[HSE06-D3(BJ)//r²SCAN+rVV10] amorphous Ta2O5 surface with an OH density of 4.7 nm⁻², MoO2Cl2 adsorbed on a full inhibitor layer of butanethiol (bound by BuSH + OH* → C4H9S* + H2O; 3.1 per nm²), less one molecule per cell,, A = 1.27 nm² per cell (remark: not checked against measurements; one patch of a glass that a learned potential made; the slab has a lower form): non-dissociative adsorption energy (negative if bound) = -1.12 eV
[LAK on r²SCAN geometries] InGaZnO4 in the amorphous phase, Ga atom (bonded to 4 O; 3.49 Å from the defect) at an O vacancy (charge 0; the missing O was bonded to 1 In and 3 Zn; nearest metals In at 1.6 Å, Zn at 1.8 Å, Zn at 2.2 Å, Zn at 2.6 Å and In at 3.2 Å) (remark: such values missed their lab check; a learned potential made the glass): ⁷¹Ga C_Q = 19.7 MHz
[B3LYP-D4/C-PCM with 12 explicit outer waters] aqueous [Sb(OH)2(H2O)2]⁺, seesaw, singlet: mean Sb–OH bond distance = 1.999 Å, Sb–water bond distance (avg.) = 2.339 Å, average number of H-bonds donated to outer-shell waters = 6, average number of solute–outer water hydrogen bonds with the solute as acceptor = 3
[transition-state theory on HSE06-D3(BJ)//r²SCAN+rVV10] amorphous MoO3 with an OH density of 4.1 nm⁻², as a model of native Mo oxide, tricarbonyl(trimethylenemethane)ruthenium adsorbed, A = 1.46 nm² per cell (remark: not checked against measurements; one patch of a glass that a learned potential made): Arrhenius desorption activation energy of the intact molecule at 250 °C = 0.60 eV, log10 of the molecular desorption rate constant in s⁻¹ at 150 °C = 10.0, log10 of the molecular desorption rate constant in s⁻¹ at 250 °C = 11.4, log10 of the molecular desorption rate constant in s⁻¹ at 350 °C = 12.4, log10 of the molecular desorption rate constant in s⁻¹ at 450 °C = 13.0
[rev-vdW-DF2] CH3C(CH2)OH surface species on a CoSi2(111) slab with silicon termination: nearest surface Si distance from adsorbate C = 2.13 Å, longest intra-adsorbate C-C bond length = 1.48 Å, internal C-O bond length of the adsorbate = 1.32 Å
[ωB97X-D3(BJ)] gaseous GeHMeCl2⁺, doublet, cation of: dichloro(methyl)germane: integrated Hirshfeld spin density on the methyl group = 0.00, Hirshfeld spin population on each Cl atom = 0.50
[transition-state theory on optB88-vdW//r²SCAN+rVV10] bare TiN(100), reaction [C6H5N]H* + MoF6 → [C6H5N]MoF5* + HF at a full inhibitor layer of aniline (bound by aniline → C6H6N* + ½ H2; 4.5 per nm²), 1.78 nm² cell, gas at 10 Pa (remark: not checked against measurements; from a constrained structure, not a true saddle; the adsorbed precursor is ionized, so this holds only at about one per cell; the top may be a constrained point on the way into the layer; with estimated vibrations): log10 of the rate constant from the adsorbed state in s⁻¹ at 400 °C = -1.0
[one-shot HSE06 on r²SCAN+rVV10 orbitals and geometries] a free-standing (112) film of 8 cation layers cut from tetragonal (P42/nmc) HfO2, indexed on a 3.6 × 3.6 × 5.2 Å cell, with 4 H2O taken up on each face per 36 Å² cell (remark: not checked against measurements; it may have no barrier to the lower form; some molecules are loosely bound and turn easily; sensitive to the arrangement of H; only metastable): IE shift vs. bare film (from bulk Ev, avg. of both faces) = 0.05 eV
[LAK + Landauer transport] Cl at the asymmetric 52.2° grain boundary (3 -4 0)/(2 -11 10) (Σ75) in fcc Cu, lowest arrangement found, 2.09 solute atoms per nm² (remark: the same calculation in r2SCAN missed its lab check on pure metals' clean boundaries; the solute changed the boundary's structure): segregation-induced change in GB specific resistance = 0.24 fΩ m², RA = 0.441 fΩ m², electron reflection coefficient R (mean) = 34.0 %, area-normalized Landauer conductance = 0.7699 ×10¹⁵ S/m²
[rev-vdW-DF2] SiBr2N(CH3)2 adsorbed on Si-terminated tetragonal MoSi2(112): q_ads (Bader) = -0.50 e, ΔΦ upon adsorption (1 adsorbate per 1.24 nm²) = -0.45 eV, highest-frequency harmonic mode of the adsorbate = 3050 cm-1
[scalar-relativistic ωB97M-V] two-atom system of uncharged N and Na in free space, most stable electronic state found within the spin-unrestricted approach (remark: unlike r2SCAN's): difference between the numbers of majority- and minority-spin electrons at 1.4 Å = 0.00
[scalar-relativistic Hartree-Fock] two-atom system of uncharged Rb and Zr in free space, most stable electronic state found within the spin-unrestricted approach (remark: unlike r2SCAN's): difference between the numbers of majority- and minority-spin electrons at 1.1 Å = 3, difference between the numbers of majority- and minority-spin electrons at 1.2 Å = 5
[r²SCAN+rVV10] cristobalite-like germanium diselenide [I-42d], interstitial F (F_i): QTAIM charge of the F atom with the defect in the +1 charge state = -0.75 e, QTAIM charge of the F atom with the defect in the -1 charge state = -0.79 e
[GGA-PBEsol] α-cristobalite SiO2(101) with 4.9 single silanols per nm², band of the symmetric C-H stretch of CH3 bonded to C (mixed with the symmetric C-H stretch of CH2 bonded to two C; one mode per cell) at the reacting site after the step O-H* + Si(nPr)Cl3 → O-Si(nPr)Cl2* + HCl, 1.6 nm² cell (remark: such values missed their lab check in r2SCAN+rVV10; the product may have lower forms): ν̃_harm = 2947 cm-1
[r²SCAN] amorphous mixed oxide of indium, gallium and zinc in the atomic proportions 1:3:6, Zn atom (bonded to 4 O; 3.17 Å from the defect) at interstitial H (charge -1; as H on metal; nearest metals Zn at 1.6 Å, Zn at 1.6 Å, In at 2.7 Å, Zn at 3.1 Å and Zn at 3.2 Å) (remark: such values missed their lab check; a learned potential made the glass; usually not the lowest form at this charge; includes a lasting rearrangement of the glass): ⁶⁷Zn quadrupolar coupling constant C_Q = 19.1 MHz, quadrupolar asymmetry = 0.41
[r²SCAN+rVV10] anatase TiO2 with 2 In for Ti and 1 O vacancy in 8 formula units, lowest arrangement found, stress-free, space group P1 (remark: not checked against measurements; the anatase cell is probably only metastable; the anatase cell is partly reconstructed): smallest unit cell dimension = 3.401 Å, intermediate unit-cell length = 3.667 Å, length of the longest unit-cell vector = 10.900 Å, V/f.u. = 32.80 Å³, max. displacement from ideal site = 1.39 Å